{"formula": "orthorhombic Cd2 Cl5 Rb1", "sg": "Cmcm", "xc": "r2SCAN+rVV10", "mass density [g/cm^3]": 3.88, "decomposition energy (negative if stable) [meV atom⁻¹]": 15, "cohesive energy of the solid [eV/atom]": 2.92}
{"formula": "orthorhombic MgSiN2", "sg": "Pna21", "xc": "DFT-r2SCAN", "mass density [g/cm^3]": 3.15, "decomposition energy (negative if stable) [meV atom⁻¹]": -183, "cohesive energy of the solid [eV/atom]": 5.36, "measured": "density 3.12 g/cm³ (X-ray density, X-ray powder diffraction)"}
{"formula": "tetragonal Al2 Se1 Si1", "sg": "I-42d", "xc": "DFT-r2SCAN", "mass density [g/cm^3]": 2.86, "decomposition energy (negative if stable) [meV atom⁻¹]": 71, "cohesive energy of the solid [eV/atom]": 3.97}
{"formula": "rhodonite (MnSiO3)", "sg": "P-1", "xc": "r2SCAN+U", "mass density [g/cm^3]": 3.74, "decomposition energy (negative if stable) [meV atom⁻¹]": -4, "measured": "density 3.727 g/cm³ (rhodonite)"}